Simulation summary

formula	space group	functional	result
Ni2O6Te	P42/mnm	r²SCAN+U	number of electrons in occupied 2p states per O atom 5.0; normalized first moment of the occupied O 2p projected density of states about EF -3.30 eV
F7PbRu	P-1	r²SCAN+rVV10	number of electrons in occupied 2p states per F atom 5.5; occupied F 2p band center relative to the valence band maximum -3.00 eV
Sr2MgN2	Ibam	r²SCAN	number of electrons in occupied 2p states per N atom 4.9; occupied N 2p band center relative to the valence band maximum -1.56 eV
CdGa2LiPt2	P-3m1	r²SCAN	number of electrons in occupied 4p states per Ga atom 2.4; normalized first moment of the occupied Ga 4p projected density of states about EF -3.80 eV
Ca2FeIr3Si4	P-4m2	r²SCAN	number of electrons in occupied 3d states per Fe atom 6.9; normalized first moment of the occupied Fe 3d projected density of states about EF -2.22 eV; number of electrons in occupied 5d states per Ir atom 8.3; normalized first moment of the occupied Ir 5d projected density of states about EF -3.47 eV; number of electrons in occupied 3p states per Si atom 3.0; normalized first moment of the occupied Si 3p projected density of states about EF -4.07 eV
Co3FrO6	C2/m	r²SCAN+U	number of electrons in occupied 3d states per Co atom 7.0; occupied Co 3d band center relative to the valence band maximum -2.88 eV; number of electrons in occupied 2p states per O atom 4.9; occupied O 2p band center relative to the valence band maximum -2.97 eV
Nb6PtRu	Pm-3	r²SCAN	number of electrons in occupied 4d states per Nb atom 4.2; normalized first moment of the occupied Nb 4d projected density of states about EF -2.25 eV; number of electrons in occupied 4d states per Ru atom 7.2; normalized first moment of the occupied Ru 4d projected density of states about EF -2.69 eV; number of electrons in occupied 5d states per Pt atom 8.7; normalized first moment of the occupied Pt 5d projected density of states about EF -4.41 eV
AgRuSc2	Fm-3m	r²SCAN	number of electrons in occupied 3d states per Sc atom 1.8; normalized first moment of the occupied Sc 3d projected density of states about EF -2.01 eV; number of electrons in occupied 4d states per Ru atom 7.6; normalized first moment of the occupied Ru 4d projected density of states about EF -1.94 eV; number of electrons in occupied 4d states per Ag atom 9.7; normalized first moment of the occupied Ag 4d projected density of states about EF -5.71 eV
Co2CuLa4	Cmcm	r²SCAN	number of electrons in occupied 5d states per La atom 2.3; normalized first moment of the occupied La 5d projected density of states about EF -1.74 eV; number of electrons in occupied 4f states per La atom 0.2; normalized first moment of the occupied La 4f projected density of states about EF -1.33 eV; number of electrons in occupied 3d states per Co atom 8.0; normalized first moment of the occupied Co 3d projected density of states about EF -1.54 eV
Ca2F8Mo	C2/m	r²SCAN+U	number of electrons in occupied 4d states per Mo atom 3.4; occupied Mo 4d band center relative to the valence band maximum -3.46 eV; number of electrons in occupied 2p states per F atom 5.7; occupied F 2p band center relative to the valence band maximum -3.10 eV
C2H10F4MoN2O2	P-1	r²SCAN+U+rVV10	number of electrons in occupied 2p states per C atom 2.9; occupied C 2p band center relative to the valence band maximum -3.99 eV; number of electrons in occupied 2p states per O atom 4.6; occupied O 2p band center relative to the valence band maximum -1.39 eV; number of electrons in occupied 2p states per F atom 5.6; occupied F 2p band center relative to the valence band maximum -2.35 eV
Al3Ga4Mo2	C2/m	r²SCAN	number of electrons in occupied 4d states per Mo atom 5.7; normalized first moment of the occupied Mo 4d projected density of states about EF -2.67 eV; number of electrons in occupied 4s states per Ga atom 0.9; normalized first moment of the occupied Ga 4s projected density of states about EF -7.45 eV; number of electrons in occupied 4p states per Ga atom 2.2; normalized first moment of the occupied Ga 4p projected density of states about EF -4.71 eV